DFT results

| Crystal | Symmetry | System | Theory | Energy relative to the unstrained structure [meV atom⁻¹] | Uniaxial stress (tension positive) [GPa] |
|---|---|---|---|---|---|
| GaAlAsSb | R3m | +2% uniaxial strain along [0001] | DFT-LDA | 3.397 | 2.254 |